Calculated properties

compound & case & method & remark & harmonic band position averaged over modes with intensities as weights [cm^-1] & ω$_{harm}$ (D in place of H) [cm^-1] \\
\hline
(101) surface of α-cristobalite SiO$_{2}$ with 4.9 Q³ silanols/nm² & band of the antisymmetric deformation of CH3 bonded to Si (6 modes per cell) at the reacting site before the step O-SiMe3* + WF6 → O-WF5* + SiMe3F (earlier: SiMe3(NMe2) binds at O-H and loses NMe2 as HNMe2), 1.6 nm² supercell & r2SCAN+rVV10 & such values missed their lab check in r2SCAN+rVV10 & 1456 & 1049 \\